DFT results

We ran r2SCAN+D3(BJ) on trigonal Hf3Br2Cl4 (P3m1) (biaxial ε∥ = -2.25%, (0001) plane) and found that its computed energy band gap is 0.62 eV.
When tetragonal VNbWRu3 (P4mm) (biaxial ε∥ = -0.8%, (001) plane) is calculated with GGA-PBEsol, the volume per atom is 14.3 A^3/atom.